Computed values

Zn2SiO4 (I-42d), (110) surface
functional: G0W0 from r2SCAN, with the vacuum from r2SCAN
remark: about 1.9 eV less on a face of like energy
one-shot GW electron affinity at the most stable facet: 4.70 eV
G0W0 ionization potential of the most stable surface: 10.38 eV

hafnium silicate (1 0 0) surface (I41/amd)
functional: band alignment in G0W0 (on r2SCAN's bands)
one-shot GW electron affinity at the most stable facet: 1.60 eV

PbAs2O4 (P21/c), (011) surface
functional: G0W0 from r2SCAN, with the vacuum from r2SCAN
one-shot GW electron affinity at the most stable facet: 2.04 eV
G0W0 ionization potential of the most stable surface: 6.83 eV

La2Sn2O7 (Fd-3m), (110) surface
functional: band alignment in G0W0 (on r2SCAN's bands)
one-shot GW electron affinity at the most stable facet: 2.24 eV

Cd2P2O7 (C2/m), (110) surface
functional: G0W0 from r2SCAN, with the vacuum from r2SCAN
one-shot GW electron affinity at the most stable facet: 2.73 eV
G0W0 ionization potential of the most stable surface: 8.73 eV

GaScO3 (11-20) surface (P63cm)
functional: G0W0 from r2SCAN, with the vacuum from r2SCAN
one-shot GW electron affinity at the most stable facet: 2.47 eV
G0W0 ionization potential of the most stable surface: 7.99 eV

SnZr3O8 (1 1 1) surface (P-43m)
functional: G0W0 from r2SCAN, with the vacuum from r2SCAN
remark: from the mean of two faces 0.3 eV apart; about 0.6 eV more on a face of like energy
one-shot GW electron affinity at the most stable facet: 2.36 eV
G0W0 ionization potential of the most stable surface: 8.44 eV

Ba2SrP2O8 (0001) surface (R-3m)
functional: G0W0 from r2SCAN, with the vacuum from r2SCAN
one-shot GW electron affinity at the most stable facet: -2.73 eV
G0W0 ionization potential of the most stable surface: 5.82 eV

X2-yttrium orthosilicate (2 0 -1) surface
functional: G0W0 from r2SCAN, with the vacuum from r2SCAN
remark: about 0.6 eV more on a face of like energy
one-shot GW electron affinity at the most stable facet: 0.86 eV
G0W0 ionization potential of the most stable surface: 8.17 eV

V4Ba3O13 (1 0 0) surface (C2/c)
functional: G0W0 from r2SCAN, with the vacuum from r2SCAN
one-shot GW electron affinity at the most stable facet: 1.60 eV
G0W0 ionization potential of the most stable surface: 7.07 eV

Nb4Ti3Ba8O24 (11-20) surface (P3m1)
functional: G0W0 from r2SCAN, with the vacuum from r2SCAN
remark: a learned potential puts a cut that couldn't be used 0.31 J/m² lower
one-shot GW electron affinity at the most stable facet: 3.20 eV
G0W0 ionization potential of the most stable surface: 7.03 eV